Calculated properties

At the GFN1-xTB (tight binding) level, In2GaN3 (#156) shows a Hill shear modulus of 35.17 GPa, an E_VRH of 92.46 GPa, a stiffness matrix element C11 of 130.6 GPa, a stiffness matrix element C12 of 57.94 GPa, a stiffness matrix element C13 of 55.66 GPa and a stiffness matrix element C33 of 148.4 GPa. According to SevenNet-0 (machine-learned potential), MnVAs2 (#164) has a Hill shear modulus of 27.13 GPa, an E_VRH of 73.52 GPa, a stiffness matrix element C11 of 101.9 GPa, a stiffness matrix element C12 of 67.95 GPa, a stiffness matrix element C13 of 77.48 GPa and a stiffness matrix element C33 of 115.2 GPa. At the PET-OMat-S (machine-learned potential) level, Mn6TaPtN2 (#123) shows a Hill shear modulus of 87.24 GPa, an E_VRH of 214.7 GPa, a stiffness matrix element C11 of 265.9 GPa, a stiffness matrix element C12 of 76.34 GPa, a stiffness matrix element C13 of 67.86 GPa and a stiffness matrix element C33 of 240.1 GPa. At the MACE-MPA-0 (machine-learned potential) level, Ba2RuNbO6 (#123) shows a Hill shear modulus of 70.70 GPa, an E_VRH of 184.1 GPa, a Hill-averaged Poisson ratio of 0.302, a longitudinal sound velocity vl (polycrystalline) of 6.112 km s⁻¹, a transverse acoustic velocity vT in polycrystalline form of 3.254 km s⁻¹ and an elastic Debye temperature θD of 448.7 K. At the SevenNet-0 (machine-learned potential) level, ZnScGaC2 (#115) shows a Hill shear modulus of 48.02 GPa, an E_VRH of 129.2 GPa, a stiffness matrix element C11 of 183.6 GPa, a stiffness matrix element C12 of 163.3 GPa, a stiffness matrix element C13 of 83.64 GPa and a stiffness matrix element C33 of 226.6 GPa. At the rigid-ion Morse (force field) level, BaSr2Ti3O9 (Cmmm) shows a Hill shear modulus of 92.18 GPa, an E_VRH of 233.5 GPa, a Hill-averaged Poisson ratio of 0.266, a longitudinal sound velocity vl (polycrystalline) of 7.327 km s⁻¹, a transverse acoustic velocity vT in polycrystalline form of 4.135 km s⁻¹ and an elastic Debye temperature θD of 592.9 K. According to MACE-MPA-0 (machine-learned potential), ReTcB4 (#12) has a Hill shear modulus of 213.2 GPa and an E_VRH of 515.9 GPa. At the PET-OMat-S (machine-learned potential) level, Hf3As4 (I-43d) shows a Hill shear modulus of 50.35 GPa, an E_VRH of 132.5 GPa, a stiffness matrix element C11 of 199.1 GPa, a stiffness matrix element C12 of 80.64 GPa, a stiffness matrix element C44 of 45.18 GPa and a Hill-averaged Poisson ratio of 0.316. At the DFT-LDA level, wurtzite aluminum antimonide shows a Hill shear modulus of 29.83 GPa, an E_VRH of 76.11 GPa, a stiffness matrix element C11 of 100.6 GPa, a stiffness matrix element C12 of 39.11 GPa and a stiffness matrix element C13 of 28.31 GPa. Measurements on AlSb (F-43m) find a Young's modulus of 83 GPa (polycrystal, 298 K). Measurements on AlSb (zincblende, F-43m) find a shear modulus of 31.1 GPa (isotropic polycrystal average). According to DFT-LDA, B2NP (#187) has a Hill shear modulus of 48.33 GPa, an E_VRH of 124.6 GPa, a stiffness matrix element C11 of 479.4 GPa, a stiffness matrix element C12 of 248.3 GPa, a stiffness matrix element C13 of 2.06 GPa and a stiffness matrix element C33 of 33.05 GPa. According to PET-OMat-S (machine-learned potential), Hf4NbN5 (I4/mmm) has a Hill shear modulus of 128.7 GPa, an E_VRH of 331.7 GPa, a stiffness matrix element C11 of 435.3 GPa, a stiffness matrix element C12 of 228.5 GPa, a stiffness matrix element C13 of 131.6 GPa and a stiffness matrix element C33 of 500.4 GPa. According to PET-OMat-S (machine-learned potential), RuFe2Pt (#123) has a Hill shear modulus of 93.04 GPa, an E_VRH of 232.3 GPa, a Hill-averaged Poisson ratio of 0.248, a longitudinal sound velocity vl (polycrystalline) of 4.648 km s⁻¹, a transverse acoustic velocity vT in polycrystalline form of 2.690 km s⁻¹ and an elastic Debye temperature θD of 376.4 K. At the DFT (PBEsol) level, AlGa2Sb3 (#156) shows a Hill shear modulus of 30.38 GPa, an E_VRH of 76.41 GPa, a stiffness matrix element C11 of 98.30 GPa, a stiffness matrix element C12 of 32.65 GPa and a stiffness matrix element C13 of 26.57 GPa. At the DFT (PBEsol) level, CsLaCl4 (#166) shows a Hill shear modulus of 10.43 GPa, an E_VRH of 27.31 GPa, a stiffness matrix element C11 of 39.40 GPa, a stiffness matrix element C12 of 21.33 GPa and a stiffness matrix element C13 of 16.24 GPa. According to PET-MAD-S 1.6 (machine-learned potential), GaAlNAs (#25) (with the lattice vectors of GaAlNP) has a Hill shear modulus of 60.69 GPa, an E_VRH of 159.8 GPa, a Hill-averaged Poisson ratio of 0.316, a longitudinal sound velocity vl (polycrystalline) of 6.649 km s⁻¹, a transverse acoustic velocity vT in polycrystalline form of 3.447 km s⁻¹ and an elastic Debye temperature θD of 464.9 K. At the PET-MAD-S 1.6 (machine-learned potential) level, TlGa3AlP5 (#160) shows a Hill shear modulus of 41.91 GPa, an E_VRH of 105.8 GPa, a stiffness matrix element C11 of 135.8 GPa, a stiffness matrix element C12 of 44.02 GPa, a stiffness matrix element C13 of 37.96 GPa and a stiffness matrix element C33 of 155.4 GPa.